According to HSE, monoclinic Ba5Ce4ZrO15 [C2/m, no. 12] has an energy of formation of -3.23 eV/atom.